C$_4$Cl$_3$CoO$_4$Ge (R3, #146); r2SCAN+D3(BJ); C$_{33}$ 23.47 GPa; C$_{44}$ 4.72 GPa; isotropic Poisson ratio (VRH) 0.309
VSSe (P6$_3$mc, #186); rev-vdW-DF2 (remark: not the ground state; doubtful); C$_{33}$ 50.93 GPa; C$_{44}$ 13.28 GPa; isotropic Poisson ratio (VRH) 0.232